Simulation summary

Calculations on paramontroseite vanadium dioxide (+2% biaxial strain in the (001) plane, other dimensions held) with PBEsol+U yield a net magnetization of 0.33 μB/atom.
With GGA-PBEsol, we obtain for monoclinic Li2Tl2STe2Se in C2 a mean atomic volume of 28.7 A^3/atom.
With GGA-PBEsol, we obtain for RbCd2BO3BrCl in R3 a theoretical E_g of 2.58 eV.
With GGA-PBEsol, we obtain for Ba2CuO2F in R-3m (+2% biaxial strain in the (0001) plane, other dimensions held) (remark: without LO-TO splitting) a highest optical phonon frequency at Γ of 632 1/cm.
Calculations on CdZnSeTe in R3m with GGA-PBEsol yield a mean atomic volume of 28.1 A^3/atom.
With HISS, we obtain for monoclinic La4Ti4SiGeO18 in Cm (remark: doubtful) an electron band mass of 2.03 m_0.
Calculations on rhombohedral Sn3GeSi6 in R3m (+2.25% shear strain between [0001] and [11-20]) with HSEsol yield a theoretical minimum direct energy gap of 0.478 eV, an energy difference ΔE with respect to the unstrained lattice of 1.717 meV/atom and a shearing stress of 1.019 GPa.
With B3PW91, we obtain for SrSbH in R3m a theoretical minimum direct energy gap of 2.625 eV.
With GGA-PBEsol, we obtain for monoclinic YIn2AlN4 in Pm a bulk modulus K of 140 GPa.
Calculations on rhombohedral CaPdAs2O6 in R3 with r2SCAN meta-GGA yield an electron band mass of 1.13 m_0.
Calculations on orthorhombic tin selenide (SnSe) in Fmm2 (at 4 GPa) with rVV10 (remark: without LO-TO splitting) yield a highest optical phonon frequency at Γ of 160 1/cm.
With rVV10, we obtain for tetragonal NbV2Au3 in P4/mmm a ΔH_f of 0.06 eV per atom.
With rVV10, we obtain for tetragonal In2CdF4 in I4/mmm (+2.4% biaxial strain in the (001) plane) an energy difference ΔE with respect to the unstrained lattice of 5.731 meV/atom and a mean in-plane stress (negative in compression) of 2.136 GPa.
With BEEF-vdW, we obtain for VWCuPt in Pmmm a ΔH_f of -0.02 eV per atom.
Calculations on orthorhombic V4WRu in Cmmm (-3% biaxial strain in the (001) plane, other dimensions held) with GGA-PBEsol yield a frequency of the lowest Γ-point optical mode (negative values denote imaginary frequencies) of 194.8 1/cm.
With HSE06 hybrid DFT, we obtain for tetragonal LaPtIn3 in I4mm (+2% biaxial strain in the (001) plane, other dimensions held) a frequency of the lowest Γ-point optical mode (negative values denote imaginary frequencies) of 33.29 1/cm.